First-principles data

r2SCAN+U run on Cs₂LiMo₃F₁₂ (space group R3̄m) finished: nearest neighbours (Mo–F) = 2.02 Å, nearest neighbours (Li–F) = 2.04 Å, nearest neighbours (Cs–F) = 3.14 Å